{"formula": "Ti(N(CH3)2)2(HCl)N adsorbed on the N/Ti termination of TiN(100)", "xc": "rev-vdW-DF2", "remark": "some starts fell apart, so it may be short-lived", "shortest N–Ti bond length between adsorbate and surface [Å]": 1.91, "longest C-N bond length in the adsorbate [Å]": 1.47}
{"formula": "C5H5N on a pristine TiC(100) surface", "case": "non-dissociative adsorption, θ = 0.82 nm⁻²", "xc": "r2SCAN+rVV10", "shortest bond from adsorbate N to surface Ti [Å]": 2.34}